Simulation summary

Within DD-PBE0 on HSE06 geometries, interstitial N in wurtzite ZnO [P63mc] (charge +2, spin 1/2, about Cs symmetry, nucleus: Zn with 3 O at 1.89 to 1.96 Å and 1 N at 1.97 Å, 1.97 Å from the atom with the most spin) (remark: this charge is never the stable one) is found to have a zinc-67 nuclear quadrupole coupling constant (NQCC) of 27.6 MHz and a Voronoi atomic spin population ρ of 0.001 electrons. Within PBEsol on HSE06 geometries, a complex of a Ga vacancy defect and H in an interstitial position in IGZO [P2/m, monoclinic] (Ga and Zn ordered in rows, charge -1, spin 1/2, about C1 symmetry, nucleus: Zn with 4 O at 1.91 to 2.00 Å, 2.3 Å from the atom with the most spin) (remark: this charge is never the stable one) is found to have a zinc-67 nuclear quadrupole coupling constant (NQCC) of -13.8 MHz and a Voronoi atomic spin population ρ of 0.048 electrons.